Relaxed structures from a DFT study of the aqueous equilibrium [Bi(NH2OH)(H2O)7]³⁺ ⇌ [Bi(NH2OH)(OH)(H2O)5]²⁺ + H2O + H⁺; ligand, in any protonation state: hydroxylamine

They can include metastable forms and fragments. Learned potentials proposed many of the starting structures.

A dissolved species (1 Bi, 14 H, 1 N and 7 O atoms, charge +2, singlet), relaxed in B3LYP-D4 in a continuum of water:
23
pbc="F F F"
Bi -0.237 0.396 0.012
N 1.975 -1.839 0.181
O 1.904 -0.449 0.131
H 0.995 -2.226 0.085
H 2.56 -2.199 -0.586
O -2.434 0.571 -1.555
O -2.533 0.299 1.322
O 0.472 0.219 -2.388
O -0.642 -1.722 -0.2
O 0.132 0.146 2.484
O 1.552 2.427 0.452
H 0.996 -0.263 2.659
H 0.057 0.889 -2.957
H -2.506 1.436 -1.99
H 2.457 2.075 0.438
H -3.17 0.429 0.599
H -1.319 -2.013 0.432
H 1.43 0.352 -2.482
H -2.409 -0.072 -2.282
H 2.382 -2.153 1.075
H -0.522 -0.435 2.908
H -2.674 1.048 1.924
H 1.531 3.083 -0.264

A dissolved species (1 Bi, 12 H, 1 N and 6 O atoms, charge +2, singlet), relaxed in B3LYP-D4 in a continuum of water:
20
pbc="F F F"
Bi 0.42 0.507 -0.092
N -1.614 -1.336 1.398
O -0.267 -0.991 1.468
H -2.103 -1.063 2.263
H -2.046 -0.837 0.573
O 2.615 -0.862 0.781
O -0.649 2.354 1.237
O -1.61 0.209 -0.768
O 0.703 -1.471 -1.491
O 0.563 1.735 -2.408
H -1.716 -2.355 1.273
H 3.301 -0.257 1.108
H 2.38 -1.408 1.55
H -0.049 2.747 1.894
H -1.424 2.052 1.743
H -2.094 1.051 -0.795
H 0.557 -1.29 -2.436
H 1.611 -1.813 -1.424
H 1.449 1.694 -2.806
H -0.027 1.333 -3.068

A dissolved species (1 Bi, 16 H, 1 N and 8 O atoms, charge +2, singlet), relaxed in B3LYP-D4 in a continuum of water:
26
pbc="F F F"
Bi -0.211 -0.211 -0.004
N -0.447 2.208 -0.429
O -1.707 2.682 -0.021
H 0.273 2.737 0.075
H -0.34 2.408 -1.43
O -1.11 -2.67 -0.138
O 1.353 -0.061 -2.229
O 0.227 0.672 2.282
O 1.927 -1.776 1.159
O 2.427 0.808 0.211
O -1.585 -0.19 -2.075
O -2.177 0.284 0.841
H -0.719 -3.209 0.57
H -2.069 -2.723 0.008
H 2.071 0.437 -1.798
H 1.019 0.525 -2.927
H 1.059 0.342 2.662
H -0.47 0.423 2.913
H 2.202 -2.562 0.662
H 1.815 -2.082 2.072
H 2.664 -0.001 0.706
H 2.557 1.543 0.83
H -1.233 -0.77 -2.771
H -2.5 -0.484 -1.927
H -2.136 1.859 0.374
H -2.892 -0.189 0.385

A dissolved species (1 Bi, 14 H, 1 N and 7 O atoms, charge +2, singlet), relaxed in B3LYP-D4 in a continuum of water:
23
pbc="F F F"
Bi 0.299 0.347 0.199
N -1.002 -2.134 -1.127
O 0.278 -1.601 -0.817
H -1.004 -2.336 -2.132
H -1.081 -3.032 -0.639
O -2.04 0.021 -0.236
O -0.587 -0.833 2.231
O 2.426 0.597 -1.222
O 2.224 -0.83 1.458
O -1.039 2.427 1.401
O -0.286 1.428 -1.989
H -2.57 -0.065 0.573
H -1.926 -0.936 -0.628
H -1.35 -0.378 2.626
H 0.083 -0.877 2.935
H 3.055 -0.123 -1.048
H 2.249 0.552 -2.176
H 3.079 -0.39 1.318
H 2.347 -1.733 1.12
H -1.778 2.73 0.848
H -0.467 3.206 1.494
H 0.282 2.186 -2.207
H -1.194 1.774 -1.984

A dissolved species (1 Bi, 12 H, 1 N and 6 O atoms, charge +2, singlet), relaxed in B3LYP-D4 in a continuum of water:
20
pbc="F F F"
Bi 0.421 0.507 -0.092
N -1.625 -1.327 1.394
O -0.276 -0.99 1.465
H -2.114 -1.048 2.258
H -2.053 -0.827 0.568
O 2.622 -0.857 0.772
O -0.65 2.351 1.243
O -1.607 0.216 -0.776
O 0.699 -1.471 -1.49
O 0.575 1.743 -2.404
H -1.734 -2.345 1.272
H 3.247 -0.264 1.219
H 2.373 -1.508 1.448
H -0.039 2.768 1.874
H -1.401 2.041 1.777
H -2.086 1.061 -0.804
H 0.543 -1.291 -2.434
H 1.606 -1.819 -1.433
H 1.474 1.746 -2.775
H 0.025 1.315 -3.081

A dissolved species (1 Bi, 12 H, 1 N and 6 O atoms, charge +2, singlet), relaxed in B3LYP-D4 in a continuum of water:
20
pbc="F F F"
Bi 0.405 0.504 -0.092
N -1.617 -1.347 1.404
O -0.271 -0.995 1.472
H -2.107 -1.072 2.269
H -2.052 -0.852 0.578
O 2.605 -0.873 0.771
O -0.673 2.35 1.238
O -1.625 0.199 -0.766
O 0.695 -1.473 -1.487
O 0.544 1.725 -2.411
H -1.714 -2.366 1.283
H 3.353 -0.273 0.925
H 2.436 -1.285 1.634
H -0.065 2.77 1.871
H -1.426 2.04 1.771
H -2.113 1.039 -0.778
H 0.606 -1.282 -2.437
H 1.591 -1.835 -1.371
H 1.44 1.728 -2.788
H -0.012 1.299 -3.085

A dissolved species with 12 outer waters (1 Bi, 38 H, 1 N and 19 O atoms, charge +2, singlet), relaxed in B3LYP-D4 in a continuum of water:
59
pbc="F F F"
Bi -0.491 0.774 -0.144
N 1.433 -1.685 -0.731
O 1.43 -0.292 -0.828
H 0.437 -1.994 -0.639
H 1.842 -2.071 -1.614
O -2.543 1.427 -2.061
O -2.657 1.02 1.273
O 0.159 1.903 -2.478
O -1.202 -1.265 -0.618
O 0.141 -0.041 1.995
O 1.387 2.449 0.722
H 0.993 -0.556 1.996
H 0.353 1.176 -3.117
H -1.853 1.942 -2.517
H 2.166 1.974 1.092
H -3.267 1.677 0.85
H -1.935 -1.532 -0.025
H 1.001 2.398 -2.341
H -2.569 0.567 -2.54
H 1.969 -1.962 0.112
H -0.525 -0.58 2.51
H -2.552 1.26 2.229
H 1.74 2.875 -0.09
O 3.738 1.041 1.401
H 4.491 1.43 1.871
H 4 0.987 0.45
O 2.471 3.162 -1.75
H 2.928 3.925 -2.133
H 3.121 2.417 -1.725
O 0.378 -0.305 -4.139
H -0.513 -0.652 -3.875
H 0.317 -0.126 -5.09
O -3.301 -1.614 1.27
H -4.228 -1.868 1.148
H -3.277 -0.625 1.253
O -1.66 -1.348 3.456
H -1.362 -2.123 3.989
H -2.325 -1.668 2.806
O -2.357 1.269 3.964
H -2.081 0.323 3.977
H -1.568 1.765 4.231
O -0.803 -3.453 5.009
H -0.025 -3.21 5.536
H -0.516 -4.224 4.495
O 2.51 -1.326 1.884
H 2.826 -1.816 2.657
H 3.086 -0.524 1.806
O 2.303 -2.109 -3.35
H 1.617 -1.498 -3.717
H 2.139 -2.963 -3.779
O -2.012 -1.07 -3.107
H -2.559 -1.81 -3.411
H -1.74 -1.275 -2.16
O 3.785 0.833 -1.314
H 4.338 0.31 -1.913
H 2.924 0.338 -1.217
O -4.257 2.569 -0.27
H -4.123 3.529 -0.251
H -3.722 2.246 -1.033

A dissolved species with 12 outer waters (1 Bi, 36 H, 1 N and 18 O atoms, charge +2, singlet), relaxed in B3LYP-D4 in a continuum of water:
56
pbc="F F F"
Bi 0.375 0.586 -0.648
N -1.885 -1.31 0.561
O -0.519 -1.053 0.72
H -2.385 -1.064 1.446
H -2.228 -0.731 -0.244
O 2.517 -0.758 0.411
O -0.539 2.093 1.175
O -1.647 0.498 -1.45
O 0.674 -1.243 -2.194
O 0.8 1.927 -2.828
H -2.009 -2.326 0.378
H 2.627 -0.272 1.269
H 2.217 -1.66 0.654
H 0.081 2.872 1.202
H -0.45 1.587 2.02
H -2.106 1.342 -1.245
H 0.22 -0.988 -3.033
H 1.646 -1.292 -2.382
H 1.766 1.819 -3.056
H 0.291 1.438 -3.508
O -0.21 0.191 3.12
H -1.056 -0.038 3.553
H -0.236 -0.37 2.306
O -2.785 -0.991 3.255
H -3.682 -0.758 3.537
H -2.713 -1.973 3.371
O -1.57 -4.154 0.691
H -1.81 -4.945 0.185
H -0.59 -4.12 0.698
O 1.01 4.241 0.775
H 1.951 4.036 0.664
H 0.646 4.31 -0.147
O -0.92 0.056 -3.996
H -1.562 -0.164 -4.687
H -1.431 0.229 -3.162
O 3.422 1.537 -3.227
H 3.729 1.527 -4.146
H 3.51 0.606 -2.91
O 1.094 -3.161 1.031
H 1.234 -3.329 1.976
H 0.449 -2.408 0.993
O -0.246 4.253 -1.66
H 0.132 3.491 -2.152
H -1.112 3.924 -1.335
O -2.506 3.018 -0.507
H -2.013 2.762 0.304
H -3.354 3.379 -0.21
O 3.37 -0.999 -2.168
H 4.044 -1.677 -2.33
H 3.296 -0.907 -1.189
O 2.56 0.592 2.793
H 1.625 0.522 3.078
H 2.714 1.542 2.676
O -2.48 -3.705 3.285
H -2.144 -3.934 2.387
H -1.814 -4.048 3.9

A dissolved species with 12 outer waters (1 Bi, 40 H, 1 N and 20 O atoms, charge +2, singlet), relaxed in B3LYP-D4 in a continuum of water:
62
pbc="F F F"
Bi 0.164 -0.052 -0.945
N 0.909 2.358 -0.9
O -0.094 3.182 -0.341
H 1.744 2.459 -0.311
H 1.135 2.723 -1.831
O -0.784 -2.223 0.286
O 0.76 0.442 -3.357
O 0.331 0.494 1.374
O 3.131 -2.39 0.432
O 2.809 0.102 -0.538
O -1.52 -1.234 -2.584
O -1.668 1.182 -0.75
H -0.784 -2.249 1.274
H -1.724 -2.333 0.006
H 1.635 0.906 -3.383
H 0.075 1.03 -3.73
H 0.962 -0.113 1.838
H -0.527 0.411 1.875
H 2.465 -2.912 -0.069
H 2.686 -2.164 1.279
H 3.027 -0.815 -0.217
H 2.971 0.714 0.218
H -1.005 -1.988 -2.975
H -2.241 -1.627 -2.041
H -0.905 2.584 -0.395
H -2.008 1.337 -1.655
O -0.764 -2.178 3.036
H -1.22 -2.844 3.573
H -1.255 -1.328 3.156
O 1.093 -3.718 -0.962
H 0.357 -3.278 -0.462
H 1.044 -4.657 -0.727
O 3.298 1.277 -2.991
H 3.484 2.216 -2.838
H 3.261 0.871 -2.093
O -3.623 0.19 0.714
H -4.41 0.751 0.651
H -2.924 0.623 0.138
O -1.3 2.698 3.945
H -1.972 3.395 3.905
H -0.567 3.017 3.366
O 0.065 -3.241 -3.477
H 0.76 -2.896 -4.057
H 0.519 -3.456 -2.626
O 3.082 2.03 1.443
H 2.329 2.539 1.82
H 3.804 2.67 1.352
O -3.324 -2.121 -0.689
H -3.632 -1.336 -0.17
H -4.039 -2.774 -0.672
O -1.902 0.275 2.85
H -1.821 1.163 3.28
H -2.639 0.319 2.196
O 0.791 3.489 2.273
H 1.017 4.419 2.428
H 0.39 3.468 1.372
O 1.808 -1.389 2.668
H 2.302 -1.16 3.469
H 0.969 -1.811 2.973
O -1.943 1.256 -3.64
H -1.942 0.287 -3.464
H -2.637 1.407 -4.298

A dissolved species with 12 outer waters (1 Bi, 40 H, 1 N and 20 O atoms, charge +2, singlet), relaxed in B3LYP-D4 in a continuum of water:
62
pbc="F F F"
Bi -0.264 -0.253 0.492
N -1.406 2.317 -0.871
O -0.201 1.651 -0.723
H -2.165 1.777 -0.387
H -1.626 2.398 -1.878
O -0.922 -0.873 -1.863
O -0.051 1.593 2.21
O -0.522 -1.172 3.039
O -2.4 0.241 0.621
O 2.264 0.518 0.227
O 3.01 -0.191 -2.326
O -1.01 -2.957 0.392
H -1.328 3.255 -0.444
H -0.56 -1.774 -2.07
H -1.904 -0.96 -2.006
H -0.895 1.595 2.719
H 0.037 2.485 1.777
H 0.262 -0.824 3.518
H -0.465 -2.159 3.084
H -2.603 0.529 1.534
H 2.374 1.486 0.081
H 2.844 0.262 0.99
H 2.621 0.592 -2.773
H 2.795 -0.038 -1.376
H -0.666 -3.247 -0.481
H -1.983 -2.836 0.29
O 2.596 -2.816 -2.825
H 2.724 -1.836 -2.716
H 2.818 -3.003 -3.749
O 1.618 0.351 3.979
H 1.676 0.742 4.864
H 1.125 1 3.422
O 1.828 2.221 -3.175
H 2.145 2.688 -3.962
H 0.891 1.966 -3.37
O -3.614 -2.083 0.215
H -4.335 -2.272 0.833
H -3.249 -1.182 0.461
O -3.542 -1.273 -2.378
H -4.063 -0.462 -2.483
H -3.786 -1.622 -1.488
O 0.059 -3.373 -2.149
H -0.343 -3.937 -2.827
H 1.005 -3.23 -2.428
O 0.241 3.958 0.925
H 0.447 4.749 1.445
H 1.037 3.786 0.367
O 3.709 -0.313 2.364
H 3.054 -0.063 3.061
H 4.504 0.205 2.561
O -0.742 1.348 -3.552
H -1.029 1.121 -4.449
H -0.745 0.501 -3.048
O -2.376 0.795 3.425
H -1.87 -0.044 3.528
H -2.825 0.958 4.267
O -0.344 -3.889 2.832
H -0.608 -3.733 1.891
H -1.064 -4.409 3.219
O 2.395 3.166 -0.624
H 2.19 2.926 -1.561
H 3.237 3.644 -0.651

A dissolved species (1 Bi, 17 H, 1 N and 8 O atoms, charge +3, singlet), relaxed in B3LYP-D4 in a continuum of water:
27
pbc="F F F"
Bi -0.281 0.012 0.082
N 2.486 0.859 -1.297
O 1.229 1.374 -1.008
H 3.085 0.832 -0.456
H 2.946 1.448 -2.007
O 1.919 -0.596 1.211
O -2.679 -0.021 1.122
O -0.709 -2.31 1.231
O 1.053 -1.581 -1.437
O -1.639 -0.39 -2.002
O -0.03 1.396 2.163
O -1.391 2.169 -0.558
H 2.41 -0.11 -1.663
H 1.886 -0.418 2.166
H 2.138 -1.54 1.135
H -2.661 -0.127 2.087
H -3.167 0.805 0.967
H -1.56 -2.693 0.96
H -0.043 -2.97 0.979
H 1.356 -2.395 -1.001
H 0.559 -1.87 -2.223
H -2.493 0.072 -1.968
H -1.856 -1.329 -2.132
H 0.699 2.036 2.095
H -0.824 1.926 2.347
H -0.759 2.746 -1.021
H -1.673 2.673 0.224

A dissolved species (1 Bi, 19 H, 1 N and 9 O atoms, charge +3, singlet), relaxed in B3LYP-D4 in a continuum of water:
30
pbc="F F F"
Bi -0.083 0.135 -0.122
N 1.845 -0.803 2.3
O 1.746 0.229 1.38
H 1.002 -0.842 2.9
H 2.673 -0.667 2.898
O -0.963 -0.337 2.224
O 2.063 0.501 -1.363
O -1.902 -1.815 -0.03
O -0.52 2.031 -1.927
O 1.088 -2.149 -0.079
O -2.567 1.032 -0.166
O 0.024 2.36 1.006
O -0.422 -0.743 -2.608
H 1.926 -1.715 1.817
H -1.705 -0.964 2.176
H -1.314 0.461 2.654
H 2.747 0.611 -0.679
H 2.083 1.313 -1.896
H -1.763 -2.539 -0.662
H -2.732 -1.393 -0.308
H -0.473 1.553 -2.771
H 0.159 2.723 -1.983
H 1.796 -2.181 -0.744
H 0.527 -2.92 -0.259
H -2.527 1.81 -0.747
H -2.857 1.372 0.696
H 0.002 3.134 0.42
H 0.876 2.397 1.474
H 0.383 -1.172 -2.942
H -1.111 -1.425 -2.66

A dissolved species (1 Bi, 15 H, 1 N and 7 O atoms, charge +3, singlet), relaxed in B3LYP-D4 in a continuum of water:
24
pbc="F F F"
Bi -0.002 0.533 -0.11
N 0.93 -2.407 0.474
O -0.224 -1.631 0.462
H 1.591 -2.084 1.201
H 0.672 -3.387 0.664
O -1.129 2.896 -0.433
O -0.361 1.207 2.262
O 1.737 -0.626 -1.608
O -2.384 0.221 0.292
O 2.142 0.084 1.226
O -1.039 0.028 -2.317
H -1.942 0.379 -2.402
H 2.967 0.304 0.76
H 2.632 -0.255 -1.54
H -0.621 3.475 -1.025
H -0.427 0.449 2.869
H -2.596 0.12 1.236
H 1.421 -2.357 -0.438
H -1.183 1.712 2.388
H -1.113 -0.925 -2.495
H -2.733 -0.577 -0.143
H 2.169 0.587 2.057
H 1.509 -0.589 -2.552
H -2.015 2.842 -0.83

A dissolved species (1 Bi, 13 H, 1 N and 6 O atoms, charge +3, singlet), relaxed in B3LYP-D4 in a continuum of water:
21
pbc="F F F"
Bi 0.141 -0.788 0.597
N -0.268 1.927 -0.852
O -0.203 0.56 -1.105
H 0.619 2.275 -0.448
H -1.03 2.149 -0.187
O -1.302 0.966 1.633
O 0.004 -2.368 -1.262
O 2.447 -0.995 -0.323
O -2.272 -1.376 0.353
O 1.549 1.18 1.225
H -0.447 2.411 -1.745
H -2.18 0.615 1.86
H -0.955 1.375 2.445
H -0.85 -2.359 -1.729
H 0.683 -2.23 -1.945
H 2.717 -1.921 -0.449
H 2.537 -0.578 -1.198
H -2.663 -1.007 -0.459
H -2.42 -2.336 0.297
H 2.495 0.957 1.178
H 1.399 1.543 2.115

A dissolved species with 12 outer waters (1 Bi, 41 H, 1 N and 20 O atoms, charge +3, singlet), relaxed in B3LYP-D4 in a continuum of water:
63
pbc="F F F"
Bi -0.138 -0.334 0.034
N 2.462 0.89 -1.447
O 1.164 1.218 -1.062
H 2.837 0.148 -0.827
H 3.054 1.741 -1.341
O 2.185 -1.072 0.623
O -2.123 -0.553 1.829
O -0.423 -3 0.499
O 0.703 -1.802 -1.975
O -2.019 -0.703 -1.72
O 0.6 0.97 1.987
O -1.578 1.74 -0.15
H 2.451 0.56 -2.432
H 2.227 -1.119 1.612
H 2.317 -2.004 0.311
H -2.19 0.084 2.577
H -2.921 -0.373 1.283
H -0.99 -3.318 -0.234
H -0.924 -3.166 1.336
H 1.429 -2.394 -1.701
H 1.027 -1.268 -2.745
H -2.863 -0.446 -1.28
H -2.07 -1.673 -1.895
H 1.497 1.388 1.84
H -0.021 1.719 2.173
H -1.293 2.287 -0.931
H -1.478 2.302 0.656
O 3.661 3.31 -0.64
H 4.594 3.552 -0.76
H 3.16 4.113 -0.855
O -1.536 -3.351 -2.039
H -0.654 -2.989 -2.282
H -1.766 -4.01 -2.711
O 1.808 -1.142 3.321
H 1.26 -0.343 3.169
H 2.502 -0.861 3.937
O 3.024 2.075 1.793
H 3.26 2.541 0.959
H 3.693 1.38 1.889
O -3.92 0.349 -0.086
H -3.304 1.114 -0.127
H -4.819 0.7 -0.172
O 2.094 -3.586 -0.319
H 2.612 -4.353 -0.034
H 1.202 -3.662 0.095
O -1.268 2.897 2.29
H -1.083 3.797 2.595
H -1.83 2.463 2.976
O -2.572 1.199 3.952
H -3.517 1.261 4.165
H -2.132 1.016 4.798
O -1.201 0.746 -3.911
H -1.587 0.197 -3.185
H -1.794 0.647 -4.671
O -0.491 2.927 -2.327
H -0.841 2.324 -3.018
H 0.288 2.425 -1.984
O 1.409 -0.068 -3.918
H 0.487 0.263 -4.061
H 1.727 -0.374 -4.78
O -1.915 -3.11 2.77
H -1.394 -3.11 3.588
H -2.075 -2.157 2.563

A dissolved species with 12 outer waters (1 Bi, 37 H, 1 N and 18 O atoms, charge +3, singlet), relaxed in B3LYP-D4 in a continuum of water:
57
pbc="F F F"
Bi 0.509 -0.619 1.567
N -0.145 1.912 -0.163
O -0.002 0.525 -0.237
H 0.479 2.287 0.58
H -1.14 2.131 0.051
O -1.307 0.639 2.66
O 0.783 -2.259 -0.19
O 2.89 -0.422 0.667
O -1.65 -1.776 1.351
O 1.417 1.644 2.108
H 0.138 2.292 -1.095
H -1.972 0.94 1.987
H -1.013 1.449 3.146
H -0.033 -2.607 -0.633
H 1.435 -2.107 -0.92
H 3.257 -1.307 0.51
H 2.885 0.027 -0.234
H -2.15 -1.48 0.557
H -1.576 -2.759 1.275
H 2.396 1.673 2.266
H 0.965 2.111 2.856
O -1.418 -3.357 -1.441
H -2.083 -2.65 -1.326
H -1.568 -3.973 -0.693
O 0.765 2.115 -2.784
H 0.776 2.809 -3.46
H 0.141 1.425 -3.099
O -2.836 1.426 0.561
H -3.679 1.901 0.615
H -3.002 0.628 0.007
O -0.976 -0.093 -2.717
H -0.518 -0.047 -1.847
H -0.639 -0.908 -3.15
O -1.016 5.263 3.128
H -1.82 5.237 2.585
H -0.359 5.709 2.57
O -0.04 -2.555 -3.673
H -0.539 -3.064 -2.995
H -0.226 -2.974 -4.527
O -1.554 -4.521 1.077
H -0.754 -4.988 1.367
H -2.293 -5.016 1.463
O -0.205 2.793 3.905
H -0.502 3.703 3.645
H -0.089 2.802 4.867
O 4.085 1.367 2.385
H 3.93 0.652 1.728
H 4.648 2.014 1.931
O 2.308 -2.001 -2.436
H 3.001 -2.663 -2.581
H 1.555 -2.256 -3.025
O 2.958 0.591 -1.796
H 2.754 -0.287 -2.192
H 2.241 1.181 -2.115
O -2.959 -0.906 -0.993
H -3.85 -1.064 -1.341
H -2.408 -0.589 -1.752

A dissolved species (1 Bi, 14 H, 1 N and 7 O atoms, charge +2, singlet), relaxed in B3LYP-D4 in a continuum of water:
23
pbc="F F F"
Bi 0.408 -0.001 -0.201
N -2.648 -0.131 0.555
O -1.864 0.002 -0.588
H -3.173 -1.018 0.538
H -2.014 -0.114 1.399
O -0.214 -2.441 -0.284
O -0.189 2.421 -0.186
O 2.505 1.397 0.762
O -0.329 0.099 1.834
O 2.285 -1.503 0.895
O -0.062 0.331 -2.894
H 0.515 -3.015 -0.574
H -0.929 2.61 -0.788
H 1.97 -2.064 1.622
H 0.368 -0.371 -3.41
H 2.944 1.92 0.071
H 0.083 -0.59 2.381
H -1.009 0.231 -3.086
H 2.867 -0.846 1.313
H -0.94 -2.601 -0.91
H -3.324 0.644 0.622
H 2.208 2.052 1.415
H 0.543 2.987 -0.484

A dissolved species (1 Bi, 12 H, 1 N and 6 O atoms, charge +2, singlet), relaxed in B3LYP-D4 in a continuum of water:
20
pbc="F F F"
Bi -0.139 -0.628 -0.469
N 1.138 2.176 -1.153
O 0.774 1.011 -1.82
H 2.153 2.34 -1.23
H 0.648 2.992 -1.55
O 2.334 -0.919 -0.267
O -2.234 -1.027 1.01
O 0.262 0.832 1.029
O -2.123 0.688 -1.273
O 0.545 -2.332 1.414
H 0.885 2.086 -0.137
H 2.786 -0.881 -1.127
H 2.553 -1.787 0.113
H -1.99 -1.521 1.811
H -2.897 -1.581 0.565
H -0.542 1.053 1.528
H -2.756 0.913 -0.569
H -1.849 1.536 -1.662
H -0.103 -3.05 1.5
H 0.556 -1.9 2.285

A dissolved species (1 Bi, 10 H, 1 N and 5 O atoms, charge +2, singlet), relaxed in B3LYP-D4 in a continuum of water:
17
pbc="F F F"
Bi 0.025 0.136 -1.056
N 1.795 -0.947 1.286
O 1.901 -0.682 -0.076
H 2.433 -0.341 1.825
H 2.038 -1.93 1.48
O -0.792 -2.165 -1.405
O 0.782 2.269 -0.107
O -2.076 1.61 -1.165
O -0.795 -0.299 0.86
H -1.196 0.492 1.257
H -0.194 -2.719 -1.937
H 0.046 2.838 0.178
H -2.338 1.829 -2.075
H 0.805 -0.771 1.595
H 1.342 2.149 0.68
H -0.923 -2.646 -0.569
H -2.853 1.177 -0.772

A dissolved species (1 Bi, 8 H, 1 N and 4 O atoms, charge +2, singlet), relaxed in B3LYP-D4 in a continuum of water:
14
pbc="F F F"
Bi 1.343 -0.283 -0.107
N -1.433 0.743 0.711
O -0.145 0.66 1.237
H -1.705 1.73 0.587
H -2.103 0.291 1.352
O -0.304 -0.559 -1.405
O 0.7 -2.433 0.855
O 1.253 1.895 -1.213
H -1.469 0.257 -0.221
H -0.515 -1.502 -1.517
H -0.206 -2.444 1.213
H 1.277 -2.707 1.59
H 1.364 1.84 -2.179
H 1.942 2.51 -0.904

A dissolved species with 12 outer waters (1 Bi, 38 H, 1 N and 19 O atoms, charge +2, singlet), relaxed in B3LYP-D4 in a continuum of water:
59
pbc="F F F"
Bi 0.224 -0.148 -0.024
N -2.847 -0.339 0.784
O -2.074 -0.061 -0.337
H -3.318 -1.249 0.687
H -2.204 -0.371 1.616
O -0.54 -2.514 -0.411
O -0.386 2.214 0.169
O 2.36 1.338 0.857
O -0.474 -0.242 2.054
O 2.107 -1.845 0.833
O 0.067 0.259 -2.732
H 0.241 -3.034 -0.707
H -1.231 2.485 -0.282
H 1.771 -2.157 1.71
H 0.372 -0.623 -3.071
H 2.332 2.158 0.314
H -0.132 -1.055 2.485
H -0.892 0.295 -2.945
H 2.971 -1.397 1.011
H -1.16 -2.551 -1.181
H -3.562 0.413 0.905
H 2.02 1.579 1.752
H 0.331 2.789 -0.195
O -4.578 1.909 0.744
H -5.47 1.771 0.385
H -4.712 2.404 1.569
O 1.912 -3.475 -1.285
H 2.241 -4.378 -1.167
H 2.179 -2.966 -0.478
O 1.007 -2.345 3.258
H 0.861 -3.197 3.696
H 1.557 -1.796 3.876
O 2.51 -0.544 4.632
H 2.057 0.255 4.268
H 2.394 -0.489 5.592
O 1.709 2.355 -3.31
H 1.306 2.905 -3.999
H 1.076 1.606 -3.168
O -2.696 -0.031 -2.882
H -3.433 0.514 -3.194
H -2.679 0.038 -1.889
O 0.705 -2.278 -3.538
H -0.223 -2.558 -3.387
H 1.203 -2.699 -2.805
O 4.397 -0.395 1.163
H 4.731 -0.355 2.073
H 3.788 0.379 1.074
O 1.169 1.453 3.306
H 0.737 2.217 3.716
H 0.444 0.896 2.902
O -2.695 3.025 -0.981
H -2.77 3.991 -0.954
H -3.411 2.696 -0.392
O -1.97 -2.655 -2.762
H -2.636 -3.333 -2.947
H -2.399 -1.784 -2.936
O 1.826 3.425 -0.842
H 2.065 4.364 -0.838
H 1.824 3.129 -1.793

A dissolved species with 12 outer waters (1 Bi, 34 H, 1 N and 17 O atoms, charge +2, singlet), relaxed in B3LYP-D4 in a continuum of water:
53
pbc="F F F"
Bi 0.103 0.304 -1.238
N 1.67 -0.225 1.469
O 1.868 -0.334 0.091
H 2.116 0.656 1.8
H 2.078 -1.063 1.928
O -0.392 -2.035 -1.437
O 0.717 2.568 -0.502
O -2.151 0.841 -2.134
O -0.885 0.07 0.639
H -1.522 0.786 0.867
H -0.053 -2.387 -2.303
H -0.051 3.107 -0.176
H -2.207 1.82 -2.312
H 0.644 -0.166 1.645
H 1.408 2.557 0.208
H 0.018 -2.59 -0.711
H -2.914 0.624 -1.54
O -1.633 -2.194 1.785
H -1.723 -2.039 2.737
H -1.351 -1.32 1.39
O 2.976 -2.737 1.75
H 3.685 -2.407 1.157
H 3.421 -3.225 2.459
O 2.721 2.369 1.36
H 3.613 2.149 0.983
H 2.871 3.062 2.021
O -2.902 1.875 1.257
H -3.265 1.871 2.155
H -3.532 1.353 0.697
O 4.399 -1.127 -0.107
H 3.447 -0.847 -0.189
H 4.642 -1.496 -0.969
O -4.229 0.263 -0.457
H -4.196 -0.684 -0.149
H -5.129 0.412 -0.784
O -2.144 3.512 -2.517
H -1.988 3.796 -1.585
H -2.997 3.9 -2.764
O -4.03 -2.275 0.443
H -3.928 -2.913 -0.279
H -3.18 -2.32 0.948
O -1.541 3.904 0.127
H -1.569 4.733 0.627
H -2.107 3.255 0.617
O 0.5 -3.505 0.609
H -0.188 -3.132 1.207
H 1.363 -3.254 1.002
O 5.11 1.53 0.358
H 4.956 0.58 0.141
H 5.363 1.943 -0.482
O 0.501 -2.865 -3.846
H 0.152 -3.727 -4.126
H 1.465 -2.973 -3.87

A dissolved species with 12 outer waters (1 Bi, 40 H, 1 N and 20 O atoms, charge +2, singlet), relaxed in B3LYP-D4 in a continuum of water:
62
pbc="F F F"
Bi 0.073 -0.235 0.082
N -0.701 2.613 -1.132
O 0.463 1.901 -0.819
H -1.501 2.157 -0.635
H -0.857 2.571 -2.163
O -1.114 -0.366 -2.232
O 0.389 1.003 2.228
O 0.185 -1.749 2.291
O -1.93 0.626 0.345
O 2.762 0.249 0.461
O 1.82 -1.438 -1.976
O -0.822 -2.79 -0.314
H -0.604 3.602 -0.806
H -0.866 -1.221 -2.662
H -2.081 -0.441 -2.055
H -0.484 1.055 2.684
H 0.677 1.929 2.038
H 0.749 -1.283 2.928
H 0.651 -2.588 2.054
H -2.135 0.798 1.288
H 2.986 0.619 -0.418
H 3.11 0.899 1.11
H 2.222 -0.584 -2.245
H 2.457 -1.859 -1.351
H -0.79 -2.965 -1.277
H -1.771 -2.86 -0.044
O -0.193 -2.784 -3.032
H -0.154 -3.193 -3.909
H 0.704 -2.416 -2.83
O -0.767 1.837 -3.852
H -1.56 1.999 -4.385
H -0.917 0.964 -3.421
O -0.138 5.189 -0.021
H 0.49 4.761 0.602
H -0.842 5.552 0.537
O -3.671 -0.543 -1.168
H -3.127 -0.007 -0.51
H -4.444 -0.006 -1.397
O 3.375 -2.448 0.075
H 2.672 -3 0.481
H 3.24 -1.545 0.433
O 1.208 -3.922 1.061
H 1.137 -4.85 1.331
H 0.428 -3.73 0.483
O -2.188 0.796 3.135
H -2.774 1.279 3.736
H -2.429 -0.165 3.198
O 3.861 2.221 2.121
H 3.916 2.094 3.082
H 4.751 2.496 1.85
O 1.447 3.328 1.278
H 2.37 3.119 1.537
H 1.278 2.817 0.449
O -3.436 -2.692 0.478
H -3.723 -1.976 -0.143
H -4.054 -3.428 0.351
O 2.657 1.184 -2.199
H 1.827 1.634 -1.909
H 3.117 1.795 -2.792
O -2.492 -1.895 3.006
H -1.531 -1.953 2.805
H -2.924 -2.153 2.162
